Calculated properties

a-InGaZnO4 (cooling rate 3 K/ps), Ga atom (bonded to 4 O; to 5 O without the defect; 3.31 Å from the defect) at an O vacancy holding one H (charge +1; as H on metal; the missing O was bonded to 1 In, 1 Ga and 2 Zn; nearest metals Zn at 1.7 Å, Zn at 1.8 Å, Ga at 2.1 Å, In at 3.0 Å and Zn at 3.2 Å) by HSE06 on r²SCAN geometries (remark: such values missed their lab check; a learned potential made the glass; includes a lasting rearrangement of the glass) -> quadrupole interaction constant C_Q of the ⁷¹Ga nucleus 14.5 MHz
amorphous oxide with a metal composition of In:Ga:Zn = 1:2:1, Ga atom (bonded to 4 O; 3.44 Å from the defect) at an O vacancy holding one H (charge -1; as H on metal; the missing O was bonded to 1 In, 2 Ga and 1 Zn; nearest metals Ga at 1.6 Å, In at 1.8 Å, Ga at 2.1 Å, Zn at 2.6 Å and Zn at 3.6 Å) by LAK on r²SCAN geometries (remark: such values missed their lab check; a learned potential made the glass; metals trap two of the electrons, and in HSE06 such forms are almost never as stable as charge +1) -> quadrupole interaction constant C_Q of the ⁷¹Ga nucleus -24.3 MHz
amorphous In-Ga oxide (In:Ga = 1:1), Ga atom (bonded to 5 O; to 4 O without the defect; 2.54 Å from the defect) at interstitial H (charge -1; as a hydroxyl; nearest metals Ga at 2.5 Å, In at 2.6 Å, Ga at 2.8 Å, In at 3.2 Å and In at 3.3 Å) by r²SCAN (remark: such values missed their lab check; a learned potential made the glass; metals trap two of the electrons, and in HSE06 such forms are almost never as stable as charge +1) -> quadrupole interaction constant C_Q of the ⁷¹Ga nucleus -22.0 MHz, η_Q 0.14
amorphous Ga2O3, Ga atom (bonded to 4 O at 1.83 to 1.87 Å) (the 3rd highest in coupling of 3 such), defect-free, quenched sample 4 by LAK on r²SCAN geometries (remark: such values missed their lab check; a learned potential made the glass) -> quadrupole interaction constant C_Q of the ⁷¹Ga nucleus 12.2 MHz
amorphous oxide with a metal composition of In:Ga:Zn = 2:2:1, Ga atom (neighbours O at 1.84, 1.85, 1.86 and 1.89 Å; nearest metal Ga at 2.97 Å; 2.32 Å from the defect) at interstitial H (charge +1; as a hydroxyl; nearest metals Ga at 2.3 Å, Zn at 2.6 Å, Ga at 2.9 Å, In at 3.1 Å and Ga at 3.2 Å) by r²SCAN (remark: such values missed their lab check; a learned potential made the glass; includes a lasting rearrangement of the glass) -> quadrupole interaction constant C_Q of the ⁷¹Ga nucleus 14.7 MHz, η_Q 0.13
amorphous oxide of In and Ga in the atomic ratio 1:5, Ga atom (bonded to 6 O at 1.92 to 2.32 Å), defect-free, quenched sample 2 by HSE06 on r²SCAN geometries (remark: such values missed their lab check; a learned potential made the glass) -> quadrupole interaction constant C_Q of the ⁷¹Ga nucleus -9.8 MHz
amorphous oxide of In and Ga in the atomic ratio 3:1, Ga atom (bonded to 4 O; 3.19 Å from the defect) at interstitial H (charge -1; as a hydroxyl; nearest metals In at 2.5 Å, In at 2.5 Å, In at 2.8 Å, In at 3.0 Å and In at 3.1 Å) by r²SCAN (remark: such values missed their lab check; a learned potential made the glass; it may ionize in a larger cell; metals trap two of the electrons, and in HSE06 such forms are almost never as stable as charge +1; includes a lasting rearrangement of the glass; the sign means little, as η is near 1) -> quadrupole interaction constant C_Q of the ⁷¹Ga nucleus 17.9 MHz, η_Q 0.95
amorphous oxide with a metal composition of In:Ga:Zn = 3:1:1, Ga atom (bonded to 4 O at 1.80 to 1.94 Å), defect-free, quenched sample 2 by LAK on r²SCAN geometries (remark: such values missed their lab check; a learned potential made the glass) -> quadrupole interaction constant C_Q of the ⁷¹Ga nucleus 24.7 MHz
amorphous In-Ga-Zn oxide (In:Ga:Zn = 4:2:3), Ga atom (bonded to 4 O; 3.18 Å from the defect) at an O vacancy holding two H (charge 0; as two H on metals; the missing O was bonded to 3 In and 1 Zn; nearest metals Zn at 2.1 Å, In at 2.2 Å, In at 2.3 Å, In at 2.5 Å and Zn at 3.1 Å) by HSE06 on r²SCAN geometries (remark: such values missed their lab check; a learned potential made the glass; the sign means little, as η is near 1) -> quadrupole interaction constant C_Q of the ⁷¹Ga nucleus -16.2 MHz
amorphous oxide with a metal composition of In:Ga:Zn = 1:3:2, Ga atom (neighbours O at 1.86, 1.89, 1.95 and 2.11 Å; H at 1.70 Å; nearest metal Zn at 2.87 Å; 1.7 Å from the defect) at an O vacancy holding one H (charge -1; as H on metal; the missing O was bonded to 3 Ga and 1 Zn; nearest metals Ga at 2.0 Å, Ga at 2.2 Å, Ga at 2.4 Å, Zn at 2.4 Å and Ga at 3.0 Å) by r²SCAN (remark: such values missed their lab check; a learned potential made the glass; it may ionize in a larger cell; metals trap two of the electrons, and in HSE06 such forms are almost never as stable as charge +1; includes a lasting rearrangement of the glass) -> quadrupole interaction constant C_Q of the ⁷¹Ga nucleus 8.9 MHz, η_Q 0.31
amorphous oxide with a metal composition of In:Ga:Zn = 5:1:3, Ga atom (bonded to 4 O; 3.91 Å from the defect) at interstitial H (charge -1; as H on metal; nearest metals Zn at 1.7 Å, Zn at 1.8 Å, Zn at 1.9 Å, In at 3.3 Å and In at 3.3 Å) by LAK on r²SCAN geometries (remark: such values missed their lab check; a learned potential made the glass; usually not the lowest form at this charge) -> quadrupole interaction constant C_Q of the ⁷¹Ga nucleus 11.4 MHz
amorphous oxide with a metal composition of In:Ga:Zn = 4:1:1, Ga atom (bonded to 6 O at 1.90 to 2.11 Å), defect-free, quenched sample 3 by r²SCAN (remark: such values missed their lab check; a learned potential made the glass) -> quadrupole interaction constant C_Q of the ⁷¹Ga nucleus -7.7 MHz, η_Q 0.68
amorphous oxide of Ga and Zn in the atomic ratio 1:5, Ga atom (bonded to 4 O at 1.81 to 1.90 Å), defect-free, quenched sample 2 by HSE06 on r²SCAN geometries (remark: such values missed their lab check; a learned potential made the glass) -> quadrupole interaction constant C_Q of the ⁷¹Ga nucleus -17.7 MHz
amorphous oxide with a metal composition of In:Ga:Zn = 1:1:4, Ga atom (bonded to 4 O at 1.82 to 1.87 Å) (the 2nd highest in coupling of 3 such), defect-free, quenched sample 2 by LAK on r²SCAN geometries (remark: such values missed their lab check; a learned potential made the glass) -> quadrupole interaction constant C_Q of the ⁷¹Ga nucleus 16.1 MHz
amorphous In-Ga-Zn oxide (In:Ga:Zn = 2:1:2), Ga atom (bonded to 4 O; 3.27 Å from the defect) at interstitial H (charge -1; as a hydroxyl; nearest metals Ga at 2.3 Å, In at 2.4 Å, In at 2.6 Å, Zn at 2.7 Å and In at 2.9 Å) by HSE06 on r²SCAN geometries (remark: such values missed their lab check; a learned potential made the glass; metals trap two of the electrons, and in HSE06 such forms are almost never as stable as charge +1; the sign means little, as η is near 1) -> quadrupole interaction constant C_Q of the ⁷¹Ga nucleus -26.0 MHz
amorphous Ga-Zn oxide (Ga:Zn = 5:1), Ga atom (bonded to 4 O; 3.56 Å from the defect) at interstitial H (charge -1; as H on metal; nearest metals Zn at 1.7 Å, Ga at 1.7 Å, Zn at 3.1 Å, Ga at 3.2 Å and Zn at 3.2 Å) by LAK on r²SCAN geometries (remark: such values missed their lab check; a learned potential made the glass; usually not the lowest form at this charge; includes a lasting rearrangement of the glass; the sign means little, as η is near 1) -> quadrupole interaction constant C_Q of the ⁷¹Ga nucleus 15.7 MHz
amorphous oxide with a metal composition of In:Ga:Zn = 2:1:1, Ga atom (bonded to 4 O; 2.47 Å from the defect) at an O vacancy holding two H (charge 0; as two H on metals; the missing O was bonded to 1 In, 1 Ga and 2 Zn; nearest metals In at 1.9 Å, Ga at 2.0 Å, Zn at 2.1 Å, Zn at 2.2 Å and Zn at 3.6 Å) by r²SCAN (remark: such values missed their lab check; a learned potential made the glass) -> quadrupole interaction constant C_Q of the ⁷¹Ga nucleus 13.1 MHz, η_Q 0.77
amorphous oxide with a metal composition of In:Ga:Zn = 2:3:1, Ga atom (bonded to 4 O; 3.04 Å from the defect) at interstitial H (charge -1; as H on metal; nearest metals Ga at 1.8 Å, In at 2.0 Å, Ga at 2.8 Å, Ga at 3.0 Å and Ga at 3.2 Å) by LAK on r²SCAN geometries (remark: such values missed their lab check; a learned potential made the glass; usually not the lowest form at this charge) -> quadrupole interaction constant C_Q of the ⁷¹Ga nucleus -13.6 MHz
amorphous In-Ga oxide (In:Ga = 1:2), Ga atom (bonded to 6 O at 1.92 to 2.14 Å), defect-free, quenched sample 1 by LAK on r²SCAN geometries (remark: such values missed their lab check; a learned potential made the glass) -> quadrupole interaction constant C_Q of the ⁷¹Ga nucleus -14.3 MHz
amorphous oxide with a metal composition of In:Ga:Zn = 1:4:1, Ga atom (bonded to 4 O at 1.83 to 1.87 Å) (the 2nd highest in coupling of 4 such), defect-free, quenched sample 1 by HSE06 on r²SCAN geometries (remark: such values missed their lab check; a learned potential made the glass) -> quadrupole interaction constant C_Q of the ⁷¹Ga nucleus 8.6 MHz
amorphous oxide with a metal composition of In:Ga:Zn = 1:1:2, Ga atom (bonded to 4 O; 3.96 Å from the defect) (the higher in coupling of 2 such) at an O vacancy holding two H (charge 0; as two H on metals; the missing O was bonded to 3 In and 1 Zn; nearest metals In at 2.1 Å, Zn at 2.3 Å, In at 2.5 Å, In at 2.6 Å and Zn at 3.4 Å) by HSE06 on r²SCAN geometries (remark: such values missed their lab check; a learned potential made the glass; includes a lasting rearrangement of the glass) -> quadrupole interaction constant C_Q of the ⁷¹Ga nucleus -14.2 MHz
amorphous oxide of Ga and Zn in the atomic ratio 2:1, Ga atom (bonded to 4 O; 2.42 Å from the defect) at an O vacancy (charge 0; the missing O was bonded to 3 Ga; nearest metals Ga at 1.6 Å, Ga at 1.7 Å, Ga at 2.4 Å, Ga at 2.8 Å and Zn at 3.1 Å) by HSE06 on r²SCAN geometries (remark: such values missed their lab check; a learned potential made the glass; includes a lasting rearrangement of the glass) -> quadrupole interaction constant C_Q of the ⁷¹Ga nucleus -18.2 MHz